First-principles data

Sr3ZrTi2O9 (P-3m1, no. 164) by PBEsol+U (remark: doubtful) -> direction-averaged hole mass mh (harmonic mean) 1.171 m_e
ScZrTaO6 (P-31c, no. 163), constrained to the ScTiTaO6 lattice by DFT-PBEsol -> direction-averaged hole mass mh (harmonic mean) 1.082 m_e, polycrystalline shear modulus in the Voigt-Reuss-Hill approximation 92.69 GPa, isotropic Young's modulus in the Voigt–Reuss–Hill (VRH) scheme 245.7 GPa, second-order elastic constant C11 416.4 GPa, second-order elastic constant C12 242.5 GPa